{"compound": "SrPbTiSnO6", "space_group": "#216", "method": "GGA-PBEsol", "remark": "doubtful", "electron effective mass m* [mₑ]": 0.77}
{"compound": "Mo3S4Se2", "space_group": "#8", "system": "2D form, 2 monolayers", "method": "LDA", "remark": "doubtful", "electron effective mass m* [mₑ]": 0.53}
{"compound": "MgZn5S3Te3", "space_group": "#157", "method": "r²SCAN", "electron effective mass m* [mₑ]": 0.18}
{"compound": "InAl2GaSb4", "space_group": "#25", "method": "GGA-PBE", "electron effective mass m* [mₑ]": 0.02}
{"compound": "Li4Si2PN3", "space_group": "Amm2", "method": "GGA-PBE", "electron effective mass m* [mₑ]": 0.35}
{"compound": "CdTiCl6", "space_group": "#5", "method": "LAK", "remark": "doubtful", "electron effective mass m* [mₑ]": 2.76}
{"compound": "Mg4Ge2SnSiN8", "space_group": "#1", "method": "optB88-vdW", "electron effective mass m* [mₑ]": 0.27}
{"compound": "alpha-MoO3", "space_group": "Pnma", "method": "rev-vdW-DF2", "electron effective mass m* [mₑ]": 0.93}
{"compound": "rhombohedral GeSe", "space_group": "#160", "method": "LDA", "electron effective mass m* [mₑ]": 0.46}
{"compound": "AlIn4GaN6", "space_group": "#8", "method": "GGA-PBEsol", "electron effective mass m* [mₑ]": 0.08}
{"compound": "Ba2SrHfTi2O9", "space_group": "#156", "method": "GGA-PBE", "electron effective mass m* [mₑ]": 0.70}
{"compound": "Sn6SiGeO16", "space_group": "#71", "method": "LDA", "electron effective mass m* [mₑ]": 0.21}
{"compound": "BaSrZrTiO6", "space_group": "#216", "method": "rSCAN", "electron effective mass m* [mₑ]": 0.64}
{"compound": "WMo3Se4S2Te2", "space_group": "#6", "method": "PBE+D3(BJ)", "remark": "doubtful", "electron effective mass m* [mₑ]": 0.55}
{"compound": "ordered Ga0.2Al0.8P", "space_group": "#82", "method": "GGA-PBEsol", "remark": "doubtful", "electron effective mass m* [mₑ]": 0.33}
{"compound": "InZnSiN3", "space_group": "#9", "method": "GGA-PBE", "electron effective mass m* [mₑ]": 0.23}
{"compound": "YCl3", "space_group": "#12", "method": "rVV10", "remark": "doubtful", "electron effective mass m* [mₑ]": 1.18}
{"compound": "ordered LiCl0.75Br0.25", "space_group": "#12", "method": "GGA-PBEsol", "electron effective mass m* [mₑ]": 0.44}
{"compound": "WSSe", "space_group": "#160", "system": "2D form, 2 monolayers", "method": "GGA-PBE", "electron effective mass m* [mₑ]": 0.66}
{"compound": "MgSnO3", "space_group": "#155", "method": "LDA", "electron effective mass m* [mₑ]": 0.25}
{"compound": "GeSn2S3Se3", "space_group": "#8", "system": "2D form, 2 monolayers", "method": "r²SCAN+rVV10", "electron effective mass m* [mₑ]": 0.35}
{"compound": "CdMg2Zn2O5", "space_group": "#8", "method": "PBE+D4", "electron effective mass m* [mₑ]": 0.22}
{"compound": "Sn2BiNbO6", "space_group": "#146", "method": "rev-vdW-DF2", "electron effective mass m* [mₑ]": 1.21}
{"compound": "La2YH6F3", "space_group": "#166", "method": "revPBE", "electron effective mass m* [mₑ]": 0.45}
{"compound": "InS", "space_group": "P63/mmc", "system": "sheet, 2 layers", "method": "r²SCAN+D3(BJ)", "electron effective mass m* [mₑ]": 0.23}
{"compound": "Sn8Se5S3", "space_group": "Cm", "method": "r²SCAN", "electron effective mass m* [mₑ]": 0.21}
{"compound": "GaInS3", "space_group": "R-3", "method": "GGA-PBEsol", "electron effective mass m* [mₑ]": 0.07}
{"compound": "WMoSeTe3", "space_group": "#44", "method": "rev-vdW-DF2", "electron effective mass m* [mₑ]": 0.62}
{"compound": "InGa3AlBP6", "space_group": "#1", "method": "r²SCAN+D3(BJ)-ATM", "electron effective mass m* [mₑ]": 0.37}
{"compound": "H2NiO2", "space_group": "#164", "method": "r²SCAN+rVV10", "electron effective mass m* [mₑ]": 1.56}
{"compound": "HfGeSi2O8", "space_group": "I-4m2", "method": "GGA-PBEsol", "electron effective mass m* [mₑ]": 0.37}
{"compound": "Sb4Se3Te2S", "space_group": "#8", "method": "r²SCAN+D4", "remark": "doubtful: the gap is so narrow that the bands may be inverted", "electron effective mass m* [mₑ]": 0.20}